Computed values

We ran r2SCAN ΔSCF on r2SCAN+rVV10 geometries on a C atom (in C4H10Ga; bonded to 3 H and C; one of 2 alike) of the adsorbed product of the step GaEt3 → GaEt2* + Et* on bare TiN (100) substrate (adsorption density 0.86 nm⁻²) (remark: its lab check passed, but had no case like this; the product may have lower forms; the hole is probably overscreened in this small cell; a charge-transfer final state, so the main line may lie higher) and found that its C 1s core-level binding energy (CLBE, Fermi-level reference, aligned to one measured peak) is 285.61 eV.

We ran PBEsol ΔSCF on r2SCAN+rVV10 geometries on a C atom (in a molecule with no bond to the surface; bonded to 3 H and N; one of 4 alike) of intact adsorbed tetramethylethylenediamine on α-cristobalite SiO2(101) slab with single (Q3) silanols at a coverage of 4.9 nm⁻² (adsorption density 0.61 nm⁻²) (remark: its lab check passed, but had no case like this) and found that its C 1s binding energy (referenced to the vacuum level of the adsorbate-free surface, calibrated to one measured line) is 291.75 eV.

We ran PBEsol ΔSCF on r2SCAN+rVV10 geometries on a C atom (bonded to 3 H and C; one of 4 alike) of intact adsorbed SiH2(NEt2)2 on adsorbate-free Ir(111) (adsorption density 0.63 nm⁻²) (remark: its lab check passed, but had no case like this; at best metastable, as a reacted form is lower) and found that its C 1s core-level binding energy (CLBE, Fermi-level reference, aligned to one measured peak) is 284.10 eV.

We ran r2SCAN ΔSCF on r2SCAN+rVV10 geometries on a C atom (bonded to 3 H, and to 2 Mo of the surface) of intact adsorbed AlHMe2 on adsorbate-free Mo(110) (adsorption density 0.89 nm⁻²) (remark: its lab check passed, but had no case like this; partly dissociated, with a bond stretched by over 18%; at best metastable, as a reacted form is lower) and found that its C 1s core-level binding energy (CLBE, Fermi-level reference, aligned to one measured peak) is 284.06 eV.

We ran r2SCAN ΔSCF on r2SCAN+rVV10 geometries on a C atom (bonded to H, N and 2 C; one of 2 alike) of intact adsorbed SiH3(NiPr2) on fluorinated monoclinic HfO2(-111), with 18.3 F per nm² (coverage 0.76 per nm²) (remark: its lab check passed, but had no case like this; the surface is metastable, as it has a lower form; a bond of the surface opens) and found that its C 1s binding energy (referenced to the vacuum level of the adsorbate-free surface, calibrated to one measured line) is 291.37 eV.

When a C atom (in C6H17HfN2O; bonded to 3 H and C; one of 2 alike) of the adsorbed product of the step O-Hf(NEtMe)3* + H2O → O-Hf(NEtMe)2(OH)* + HNEtMe (earlier: Hf(NEtMe)4 binds at O-H and loses NEtMe as HNEtMe) on amorphous InGaZnO4 surface at a coverage of 6.9 OH per nm² (adsorption density 0.86 nm⁻²) is calculated with PBEsol ΔSCF on r2SCAN+rVV10 geometries (remark: its lab check passed, but had no case like this; one small patch, and a learned potential made the glass; the surface is metastable, as it has a lower form; the product may have lower forms), the C 1s binding energy (referenced to the vacuum level of the adsorbate-free surface, calibrated to one measured line) is 289.03 eV.

We ran RPBE ΔSCF on r2SCAN+rVV10 geometries on a C atom (in C8H20N2Si; bonded to N and 3 C; C-N 1.47 Å, C-C 1.53 Å) of reacted SiH2(NHtBu)2 (split into C8H20N2Si (on O and Ru) and 2 × H (on Ru)) on Ru(0001) with a quarter monolayer of atomic oxygen adsorbed at hcp hollows in a (2×2) arrangement (adsorption density 0.57 nm⁻²) (remark: its lab check passed, but had no case like this; other products may be lower) and found that its C 1s core-level binding energy (CLBE, Fermi-level reference, aligned to one measured peak) is 285.84 eV.

When a C atom (in CH3; bonded to 3 H, and to C of the surface) of reacted AlMe2Cl (split into CH2AlCl (on C), CH3 (on C) and H (on C)) on clean diamond C(100)(2×1), symmetric-dimer reconstruction (adsorption density 0.99 nm⁻²) is calculated with HSE06 ΔSCF on r2SCAN+rVV10 geometries (remark: its lab check passed, but had no case like this; other products may be lower), the C 1s binding energy (referenced to the vacuum level of the adsorbate-free surface, calibrated to one measured line) is 290.40 eV and the XPS chemical shift of C 1s from the substrate component is -0.60 eV.

We ran PBEsol ΔSCF on r2SCAN+rVV10 geometries on a C atom (in C5H5; bonded to H and 2 C, and to Ge of the surface) of the adsorbed product of the step MgCp2 → Mg(C5H5)* + C5H5* on bare Ge(100), with buckled dimers (p(2×2)) (coverage 0.78 per nm²) (remark: its lab check passed, but had no case like this; the product may have lower forms) and found that its C 1s binding energy (referenced to the vacuum level of the adsorbate-free surface, calibrated to one measured line) is 289.36 eV.

We ran PBEsol ΔSCF on r2SCAN+rVV10 geometries on a C atom (in C2H5; bonded to 2 H and C, and to Ga of the surface) of reacted AlEt3 (split into C4H10Al (on Ga and O) and C2H5 (on Ga)) on clean β-Ga2O3(010) surface (adsorption density 0.73 nm⁻²) (remark: its lab check passed, but had no case like this; the surface is metastable, as it has a lower form; other products may be lower) and found that its C 1s binding energy (referenced to the vacuum level of the adsorbate-free surface, calibrated to one measured line) is 289.50 eV.

When a C atom (bonded to 3 H and N; one of 6 alike) of intact adsorbed SiMe(NMe2)3 on adsorbate-free Cu(111) (adsorption density 1.14 nm⁻²) is calculated with r2SCAN ΔSCF on r2SCAN+rVV10 geometries (remark: its lab check passed, but had no case like this; the hole is probably overscreened in this small cell), the C 1s core-level binding energy (CLBE, Fermi-level reference, aligned to one measured peak) is 285.89 eV.

When a C atom (in C4H10Al; bonded to 2 H, C and Al; one of 2 alike) of reacted AlEt3 (split into C4H10AlF (with F from the slab, on F) and C2H5 (on Si)) on silicon (100) surface in the 2×1 reconstruction with one fluorine atom bonded to each dimer atom (adsorption density 0.85 nm⁻²) is calculated with HSE06 ΔSCF on r2SCAN+rVV10 geometries (remark: its lab check passed, but had no case like this; other products may be lower), the C 1s binding energy (referenced to the vacuum level of the adsorbate-free surface, calibrated to one measured line) is 289.00 eV.

We ran PBEsol ΔSCF on r2SCAN+rVV10 geometries on a C atom (bonded to 3 H and Al; C-Al 1.98 Å) of intact adsorbed AlMe3 on β-Si3N4(10-10) (4.5 NH2/nm², 4.5 NH/nm²) (adsorption density 0.76 nm⁻²) (remark: its lab check passed, but had no case like this) and found that its C 1s binding energy (referenced to the vacuum level of the adsorbate-free surface, calibrated to one measured line) is 287.39 eV.

We ran RPBE ΔSCF on r2SCAN+rVV10 geometries on a C atom (in C4H12N2Ti; bonded to 3 H and N; one of 4 alike) of the adsorbed product of the step Ti(NMe2)3* → Ti(NMe2)2* + NMe2* (earlier: Ti(NMe2)4 dissociates at its bond to NMe2) on bare W(110) (coverage 0.88 per nm²) (remark: its lab check passed, but had no case like this; the product may have lower forms) and found that its C 1s core-level binding energy (CLBE, Fermi-level reference, aligned to one measured peak) is 285.46 eV.

We ran r2SCAN ΔSCF on r2SCAN+rVV10 geometries on a C atom (bonded to 3 H and S) of intact adsorbed MeSH on pristine (101) facet of anatase TiO2 (adsorption density 0.86 nm⁻²) (remark: its lab check passed, but had no case like this) and found that its C 1s binding energy (referenced to the vacuum level of the adsorbate-free surface, calibrated to one measured line) is 291.09 eV.

We ran r2SCAN ΔSCF on r2SCAN+rVV10 geometries on a C atom (in CO; bonded to O, and to Si and Ge of the surface) of reacted CO (inserted into a surface Ge-Si bond) on Si0.5Ge0.5(100) slab with one Si-bound OH and one Ge-bound H per dimer, alternating between the two sides of the row (adsorption density 0.82 nm⁻²) (remark: one random arrangement of the alloy; other products may be lower; less sure, as electrons probably drifted into a level that the hole pulls down) and found that its C 1s binding energy (referenced to the vacuum level of the adsorbate-free surface, calibrated to one measured line) is 289.81 eV.